Calculated properties

Q: What does DFT-r2SCAN give for B substituting for Ga at an undissociated screw dislocation in GaAs [F-43m, #216] (Burgers vector 1/2⟨110⟩, line along ⟨110⟩, core structure: glide set, reconstructed with a double period, one defect per 16.0 Å of line)?
A: The shortest interatomic distance from B in the bulk crystal (charge state 0) is 2.17 Å, the net charge on the boron atom from Löwdin population analysis, for the bulk defect with total charge 0 is -0.37 e and the ΔV_rel (bulk, q = 0) is -21.4 Å^3.

Q: What does DFT-r2SCAN give for B on Si's site at the C core of the Lomer edge dislocation in SiC [F-43m] (Burgers vector 1/2⟨110⟩, line along ⟨110⟩, glide plane (001), core structure: 5/7 ring, one defect per 12.3 Å of line) (remark: the crystal between the cell's cores is strongly sheared)?
A: The nearest-neighbor distance of B at the dislocation core, charge state 0 is 1.54 Å, the Löwdin charge on B at the dislocation core in charge state 0 is 0.16 e, the Hirshfeld-projected atomic moment of boron at the dislocation core for defect charge 0 is 0.03 μ_B, the distance from the dislocation core center to the most stable site, q = 0 is 2.2 Å and the Voronoi excess volume, before segregation, of its most favourable core site at charge 0 is -6.4 %.